Calculated properties

formula & functional & remark & result \\
\hline
melt-quenched amorphous Sn$_{0.51}$Ga$_{0.49}$O$_{1.75}$ & r²SCAN+rVV10 & a learned potential made the glass; this method failed its lab check; its conductivities tend to be low & thermal conductivity (Allen-Feldman, 100 K) 0.454 W/(m·K); thermal conductivity (Allen-Feldman, 150 K) 0.613 W/(m·K); thermal conductivity (Allen-Feldman, 200 K) 0.723 W/(m·K); thermal conductivity (Allen-Feldman, 250 K) 0.800 W/(m·K); thermal conductivity (Allen-Feldman, 400 K) 0.924 W/(m·K); thermal conductivity (Allen-Feldman, 500 K) 0.962 W/(m·K) \\
melt-quenched amorphous silicon-boron-carbon (19 at.% Si, 17 at.% B and 64 at.% C, 2.982 g/cm3) & r²SCAN+rVV10 & a learned potential made the glass; this method failed its lab check; its conductivities tend to be low & thermal conductivity (Allen-Feldman, 100 K) 0.466 W/(m·K); thermal conductivity (Allen-Feldman, 150 K) 0.802 W/(m·K); thermal conductivity (Allen-Feldman, 200 K) 1.09 W/(m·K); thermal conductivity (Allen-Feldman, 250 K) 1.31 W/(m·K); thermal conductivity (Allen-Feldman, 400 K) 1.73 W/(m·K); thermal conductivity (Allen-Feldman, 500 K) 1.87 W/(m·K) \\
melt-quenched amorphous Hf$_{0.62}$Nb$_{0.23}$Sc$_{0.1}$Zr$_{0.05}$O$_{2.06}$ & r²SCAN+rVV10 & a learned potential made the glass; this method failed its lab check; its conductivities tend to be low & thermal conductivity (Allen-Feldman, 100 K) 0.395 W/(m·K); thermal conductivity (Allen-Feldman, 150 K) 0.556 W/(m·K); thermal conductivity (Allen-Feldman, 200 K) 0.679 W/(m·K); thermal conductivity (Allen-Feldman, 250 K) 0.770 W/(m·K); thermal conductivity (Allen-Feldman, 400 K) 0.920 W/(m·K); thermal conductivity (Allen-Feldman, 500 K) 0.967 W/(m·K) \\
melt-quenched amorphous HfTiO$_{x}$ (Hf:Ti = 80:20) & r²SCAN+rVV10 & a learned potential made the glass; this method failed its lab check; its conductivities tend to be low & thermal conductivity (Allen-Feldman, 600 K) 1.02 W/(m·K) \\
amorphous Mg45Hf31Zr24 oxide & r²SCAN+rVV10 & a learned potential made the glass; this method failed its lab check; its conductivities tend to be low & thermal conductivity (Allen-Feldman, 100 K) 0.434 W/(m·K); thermal conductivity (Allen-Feldman, 150 K) 0.634 W/(m·K); thermal conductivity (Allen-Feldman, 200 K) 0.781 W/(m·K); thermal conductivity (Allen-Feldman, 250 K) 0.885 W/(m·K); thermal conductivity (Allen-Feldman, 400 K) 1.04 W/(m·K); thermal conductivity (Allen-Feldman, 500 K) 1.09 W/(m·K) \\
melt-quenched amorphous Hf$_{0.57}$Sr$_{0.43}$O$_{1.57}$ & r²SCAN+rVV10 & a learned potential made the glass; this method failed its lab check; its conductivities tend to be low & thermal conductivity (Allen-Feldman, 600 K) 0.755 W/(m·K) \\
amorphous Al55Si45 oxynitride with 42% N & r²SCAN+rVV10 & a learned potential made the glass; this method failed its lab check; its conductivities tend to be low & thermal conductivity (Allen-Feldman, 100 K) 0.513 W/(m·K); thermal conductivity (Allen-Feldman, 150 K) 0.811 W/(m·K); thermal conductivity (Allen-Feldman, 200 K) 1.04 W/(m·K); thermal conductivity (Allen-Feldman, 250 K) 1.20 W/(m·K); thermal conductivity (Allen-Feldman, 400 K) 1.49 W/(m·K); thermal conductivity (Allen-Feldman, 500 K) 1.59 W/(m·K) \\
melt-quenched amorphous tin gallium indium oxide (Ga/(Sn+Ga+In) = 0.34, In/(Sn+Ga+In) = 0.2) & r²SCAN+rVV10 & a learned potential made the glass; this method failed its lab check; its conductivities tend to be low & thermal conductivity (Allen-Feldman, 100 K) 0.438 W/(m·K); thermal conductivity (Allen-Feldman, 150 K) 0.587 W/(m·K); thermal conductivity (Allen-Feldman, 200 K) 0.692 W/(m·K); thermal conductivity (Allen-Feldman, 250 K) 0.765 W/(m·K); thermal conductivity (Allen-Feldman, 400 K) 0.882 W/(m·K); thermal conductivity (Allen-Feldman, 500 K) 0.917 W/(m·K) \\
amorphous Ge50Se24Te17S9 & r²SCAN+rVV10 & a learned potential made the glass; this method failed its lab check; its conductivities tend to be low & thermal conductivity (Allen-Feldman, 600 K) 0.194 W/(m·K) \\
melt-quenched amorphous C (3.464 g/cm3) & r²SCAN+rVV10 & a learned potential made the glass; the glass is under strong stress; this method failed its lab check; its conductivities tend to be low & thermal conductivity (Allen-Feldman, 100 K) 0.540 W/(m·K); thermal conductivity (Allen-Feldman, 150 K) 1.18 W/(m·K); thermal conductivity (Allen-Feldman, 200 K) 1.85 W/(m·K); thermal conductivity (Allen-Feldman, 250 K) 2.48 W/(m·K); thermal conductivity (Allen-Feldman, 400 K) 3.88 W/(m·K); thermal conductivity (Allen-Feldman, 500 K) 4.45 W/(m·K) \\
melt-quenched amorphous BNH (atomic ratio B:N:H = 67:9:24, 1.426 g/cm3) & r²SCAN+rVV10 & a learned potential made the glass; this method failed its lab check; its conductivities tend to be low & thermal conductivity (Allen-Feldman, 100 K) 0.244 W/(m·K); thermal conductivity (Allen-Feldman, 150 K) 0.364 W/(m·K); thermal conductivity (Allen-Feldman, 200 K) 0.469 W/(m·K); thermal conductivity (Allen-Feldman, 250 K) 0.556 W/(m·K); thermal conductivity (Allen-Feldman, 400 K) 0.725 W/(m·K); thermal conductivity (Allen-Feldman, 500 K) 0.787 W/(m·K) \\
melt-quenched amorphous In$_{0.65}$Ge$_{0.22}$Zn$_{0.13}$O$_{1.55}$ & r²SCAN+rVV10 & a learned potential made the glass; this method failed its lab check; its conductivities tend to be low & thermal conductivity (Allen-Feldman, 100 K) 0.426 W/(m·K); thermal conductivity (Allen-Feldman, 150 K) 0.551 W/(m·K); thermal conductivity (Allen-Feldman, 200 K) 0.634 W/(m·K); thermal conductivity (Allen-Feldman, 250 K) 0.690 W/(m·K); thermal conductivity (Allen-Feldman, 400 K) 0.775 W/(m·K); thermal conductivity (Allen-Feldman, 500 K) 0.800 W/(m·K) \\
melt-quenched amorphous Ti$_{0.6}$Zr$_{0.28}$Mg$_{0.12}$O$_{1.88}$ & r²SCAN+rVV10 & a learned potential made the glass; this method failed its lab check; its conductivities tend to be low & thermal conductivity (Allen-Feldman, 600 K) 1.36 W/(m·K) \\
melt-quenched amorphous Y$_{0.63}$Sc$_{0.21}$Zr$_{0.09}$Hf$_{0.07}$O$_{1.58}$ & r²SCAN+rVV10 & a learned potential made the glass; this method failed its lab check; its conductivities tend to be low & thermal conductivity (Allen-Feldman, 600 K) 1.07 W/(m·K) \\
melt-quenched amorphous Ge$_{0.47}$Te$_{0.31}$Ag$_{0.17}$Se$_{0.05}$ & r²SCAN+rVV10 & a learned potential made the glass; this method failed its lab check; its conductivities tend to be low & thermal conductivity (Allen-Feldman, 100 K) 0.180 W/(m·K); thermal conductivity (Allen-Feldman, 150 K) 0.191 W/(m·K); thermal conductivity (Allen-Feldman, 200 K) 0.195 W/(m·K); thermal conductivity (Allen-Feldman, 250 K) 0.197 W/(m·K); thermal conductivity (Allen-Feldman, 400 K) 0.199 W/(m·K); thermal conductivity (Allen-Feldman, 500 K) 0.200 W/(m·K) \\
amorphous Al65Si35 oxynitride with 37% N & r²SCAN+rVV10 & a learned potential made the glass; this method failed its lab check; its conductivities tend to be low & thermal conductivity (Allen-Feldman, 100 K) 0.529 W/(m·K); thermal conductivity (Allen-Feldman, 150 K) 0.836 W/(m·K); thermal conductivity (Allen-Feldman, 200 K) 1.07 W/(m·K); thermal conductivity (Allen-Feldman, 250 K) 1.24 W/(m·K); thermal conductivity (Allen-Feldman, 400 K) 1.53 W/(m·K); thermal conductivity (Allen-Feldman, 500 K) 1.63 W/(m·K) \\
melt-quenched amorphous ZrGeHfO$_{x}$ (Zr:Ge:Hf = 90:5:5) & r²SCAN+rVV10 & a learned potential made the glass; this method failed its lab check; its conductivities tend to be low & thermal conductivity (Allen-Feldman, 100 K) 0.507 W/(m·K); thermal conductivity (Allen-Feldman, 150 K) 0.726 W/(m·K); thermal conductivity (Allen-Feldman, 200 K) 0.880 W/(m·K); thermal conductivity (Allen-Feldman, 250 K) 0.987 W/(m·K); thermal conductivity (Allen-Feldman, 400 K) 1.15 W/(m·K); thermal conductivity (Allen-Feldman, 500 K) 1.20 W/(m·K) \\
melt-quenched amorphous Si$_{0.81}$Al$_{0.19}$O$_{x}$ & r²SCAN+rVV10 & a learned potential made the glass; this method failed its lab check; its conductivities tend to be low & thermal conductivity (Allen-Feldman, 100 K) 0.457 W/(m·K); thermal conductivity (Allen-Feldman, 150 K) 0.642 W/(m·K); thermal conductivity (Allen-Feldman, 200 K) 0.772 W/(m·K); thermal conductivity (Allen-Feldman, 250 K) 0.868 W/(m·K); thermal conductivity (Allen-Feldman, 400 K) 1.04 W/(m·K); thermal conductivity (Allen-Feldman, 500 K) 1.10 W/(m·K) \\
melt-quenched amorphous In$_{0.56}$Al$_{0.24}$Zn$_{0.2}$O$_{1.4}$ & r²SCAN+rVV10 & a learned potential made the glass; this method failed its lab check; its conductivities tend to be low & thermal conductivity (Allen-Feldman, 600 K) 0.883 W/(m·K) \\
melt-quenched amorphous tin indium gallium oxide (In/(Sn+In+Ga) = 0.21, Ga/(Sn+In+Ga) = 0.17) & r²SCAN+rVV10 & a learned potential made the glass; this method failed its lab check; its conductivities tend to be low & thermal conductivity (Allen-Feldman, 600 K) 0.958 W/(m·K) \\
melt-quenched amorphous Te$_{0.52}$S$_{0.4}$Si$_{0.08}$ & r²SCAN+rVV10 & a learned potential made the glass; this method failed its lab check; its conductivities tend to be low & thermal conductivity (Allen-Feldman, 100 K) 0.126 W/(m·K); thermal conductivity (Allen-Feldman, 150 K) 0.132 W/(m·K); thermal conductivity (Allen-Feldman, 200 K) 0.135 W/(m·K); thermal conductivity (Allen-Feldman, 250 K) 0.137 W/(m·K); thermal conductivity (Allen-Feldman, 400 K) 0.138 W/(m·K); thermal conductivity (Allen-Feldman, 500 K) 0.139 W/(m·K) \\
melt-quenched amorphous AlScO$_{x}$ (Al:Sc = 75:25) & r²SCAN+rVV10 & a learned potential made the glass; this method failed its lab check; its conductivities tend to be low & thermal conductivity (Allen-Feldman, 600 K) 1.76 W/(m·K) \\
amorphous Ga94Hf6 oxide & r²SCAN+rVV10 & a learned potential made the glass; this method failed its lab check; its conductivities tend to be low & thermal conductivity (Allen-Feldman, 600 K) 1.04 W/(m·K) \\
melt-quenched amorphous Si$_{0.68}$Al$_{0.19}$Zr$_{0.13}$O$_{1.91}$ & r²SCAN+rVV10 & a learned potential made the glass; the cells have voids; this method failed its lab check; its conductivities tend to be low & thermal conductivity (Allen-Feldman, 600 K) 0.997 W/(m·K) \\